Computed values

Formula & Space group & Case & Method & Remark & Result & experimental value \\
\hline
IrNaRb$_{2}$Cl$_{6}$ & Fm$\bar{3}$m & - & LDA & doubtful & mean electronic relative permittivity 3.278; long-wavelength refractive index (mean over directions) 1.811 & - \\
Zn$_{3}$Cd$_{2}$Te$_{5}$ & I$\bar{4}$m2 & - & SOGGA & doubtful & mean electronic relative permittivity 9.380; long-wavelength refractive index (mean over directions) 3.063 & - \\
Mg3ZnSi2S8 & R-3m & - & r2SCAN & - & mean electronic relative permittivity 5.797; long-wavelength refractive index (mean over directions) 2.408 & - \\
AgYSSe & Cmm2 & +1.5% uniaxial strain along [010] & PBEsol & doubtful & mean electronic relative permittivity 9.097; long-wavelength refractive index (mean over directions) 3.016 & - \\
Cs2MgI4 & I4/mmm & - & r2SCAN+D3(BJ)-ATM & - & mean electronic relative permittivity 3.219; long-wavelength refractive index (mean over directions) 1.794; birefringence (extraordinary less ordinary index) -0.026 & - \\
Cd$_{2}$SrP$_{2}$ & P$\bar{3}$m1 & on the lattice of CaCd2P2 & PBEsol & doubtful & mean electronic relative permittivity 12.20; long-wavelength refractive index (mean over directions) 3.493 & - \\
Ga2AlP2As & Imm2 & +3% biaxial strain in the (010) plane & PBEsol & doubtful & mean electronic relative permittivity 10.97; mean lattice thermal conductivity at 300 K 29.21 W/(m K); mean lattice thermal conductivity at 300 K with a single isotope of each element 29.77 W/(m K); long-wavelength refractive index (mean over directions) 3.312 & - \\
AuLuSrSTe$_{2}$ & Cmcm & - & r2SCAN & doubtful & mean electronic relative permittivity 8.422; long-wavelength refractive index (mean over directions) 2.902 & - \\
Sr2Cu2SSeF2 & P4mm & - & EV93 & - & mean electronic relative permittivity 5.272; long-wavelength refractive index (mean over directions) 2.296 & - \\
Cu$_{2}$MgSiS$_{2}$Se$_{2}$ & C2 & - & PBEsol & doubtful & mean electronic relative permittivity 7.729; long-wavelength refractive index (mean over directions) 2.780 & - \\
cubic calcium difluoride & - & - & r2SCAN & - & mean electronic relative permittivity 2.192; long-wavelength refractive index (mean over directions) 1.480; birefringence (extraordinary less ordinary index) 0.000 & electronic permittivity = 2.06 (fluorite, at optical frequencies), refractive index = 1.43 (fluorite, at 1000 nm); CaF2 (Fm-3m): size of the birefringence = 0.0025 (evaporated film, from columnar microstructure, optic axis normal to film) \\
TiLi$_{2}$N$_{2}$ & P$\bar{3}$m1 & - & r2SCAN & doubtful & mean electronic relative permittivity 8.826; long-wavelength refractive index (mean over directions) 2.971 & - \\
In$_{2}$Sr$_{2}$O$_{2}$Te$_{3}$ & C2/m & on the lattice of Sr2Bi2O2Te3 & PBEsol & doubtful & mean electronic relative permittivity 10.25; long-wavelength refractive index (mean over directions) 3.202 & - \\
AlGa$_{4}$P$_{3}$As$_{2}$ & R3m & +3% biaxial strain in the (10-10) plane & PBEsol & doubtful & mean electronic relative permittivity 11.74; long-wavelength refractive index (mean over directions) 3.426 & - \\
PtSrAs$_{2}$O$_{8}$ & C2/m & on the lattice of BaPtAs2O8 & PBEsol & - & mean electronic relative permittivity 4.098; long-wavelength refractive index (mean over directions) 2.024 & - \\
GaRbSbH & P3m1 & - & r2SCAN+D3(BJ) & doubtful & mean electronic relative permittivity 8.020; long-wavelength refractive index (mean over directions) 2.832 & - \\
Al$_{2}$Sr$_{3}$As$_{4}$ & C2/c & at 1 GPa & PBEsol & doubtful & mean electronic relative permittivity 9.666; long-wavelength refractive index (mean over directions) 3.109 & - \\
TiSiC$_{2}$ & P3m1 & - & PBEsol & doubtful & mean electronic relative permittivity 14.06; long-wavelength refractive index (mean over directions) 3.750 & - \\
ZnRbP & P6$_{3}$/mmc & - & PBEsol & doubtful & mean electronic relative permittivity 8.105; long-wavelength refractive index (mean over directions) 2.847 & - \\
BeKP & P$\bar{6}$m2 & - & PBEsol & doubtful & mean electronic relative permittivity 6.457; mean lattice thermal conductivity at 300 K 15.88 W/(m K); lattice thermal conductivity across the c axis at 300 K 20.99 W/(m K); lattice thermal conductivity along the c axis at 300 K 5.679 W/(m K); mean lattice thermal conductivity at 300 K with a single isotope of each element 16.16 W/(m K); long-wavelength refractive index (mean over directions) 2.541 & - \\
Ag$_{2}$Ca$_{2}$SeTeF$_{2}$ & P4mm & - & PBEsol & doubtful & mean electronic relative permittivity 6.775; long-wavelength refractive index (mean over directions) 2.603 & - \\
In$_{2}$YCsI$_{2}$Br$_{4}$ & P1 & - & PBEsol & - & mean electronic relative permittivity 4.792; long-wavelength refractive index (mean over directions) 2.189 & - \\
Y$_{4}$Te$_{3}$Se$_{3}$S & C2 & - & PBEsol & - & mean electronic relative permittivity 9.261; long-wavelength refractive index (mean over directions) 3.043 & - \\
VCsOBrCl$_{3}$ & P1 & +2% biaxial strain in the (100) plane, other dimensions held & r2SCAN+D3(BJ) & doubtful & mean electronic relative permittivity 3.116; long-wavelength refractive index (mean over directions) 1.765 & - \\
CsCa$_{2}$NaCl$_{6}$ & R3 & on the lattice of NaSr2CsCl6 & PBEsol & - & mean electronic relative permittivity 2.599; long-wavelength refractive index (mean over directions) 1.612; birefringence (extraordinary less ordinary index) -0.002 & - \\
V$_{2}$BiTaO$_{10}$ & Amm2 & on the lattice of TaNbV2O10 & PBEsol & doubtful & mean electronic relative permittivity 6.469; long-wavelength refractive index (mean over directions) 2.543 & - \\
Ca$_{2}$Sr$_{4}$P$_{3}$At$_{3}$ & C2/m & - & r2SCAN+D3(BJ) & - & mean electronic relative permittivity 5.473; long-wavelength refractive index (mean over directions) 2.339 & - \\
PtSnTiS$_{6}$ & R3 & - & HLE16 & doubtful & mean electronic relative permittivity 10.72; long-wavelength refractive index (mean over directions) 3.274 & - \\
SrGeF & R-3m & - & PBEsol & doubtful & mean electronic relative permittivity 9.960; long-wavelength refractive index (mean over directions) 3.156 & - \\
ZnCd$_{3}$Se$_{4}$ & Cm & - & PBEsol & doubtful & mean electronic relative permittivity 7.771; long-wavelength refractive index (mean over directions) 2.788 & - \\
Hg$_{2}$Na$_{2}$TeSe & C2/m & - & r2SCAN & - & mean electronic relative permittivity 6.426; long-wavelength refractive index (mean over directions) 2.535 & - \\
SrNb2S6 & C2/m & - & PBEsol & doubtful & mean electronic relative permittivity 9.574; long-wavelength refractive index (mean over directions) 3.094 & - \\